AlScY$_{2}$O$_{6}$ [R$\bar{3}$] | PBEsol | Debye characteristic temperature from elastic data 585.6 K
Ag$_{3}$K$_{3}$SbAs [R3m] | SevenNet-0+D3(BJ) (machine-learned potential) | Debye characteristic temperature from elastic data 159.6 K
WCo$_{2}$Ge$_{2}$ [Fmmm] | HSE06 | Debye characteristic temperature from elastic data 335.4 K
In$_{6}$P$_{2}$As$_{3}$Sb [Pmm2] | PBEsol | Debye characteristic temperature from elastic data 244.7 K
Al$_{4}$La$_{3}$ [Immm] | r2SCAN | Debye characteristic temperature from elastic data 272.9 K
Al$_{3}$InN$_{2}$P$_{2}$ [P3m1] | r2SCAN | Debye characteristic temperature from elastic data 494.9 K
SrTaNiAs2 [F222] | PBEsol | Debye characteristic temperature from elastic data 230.7 K
ScMgS$_{2}$ [R$\bar{3}$m] | PBEsol | Debye characteristic temperature from elastic data 540.0 K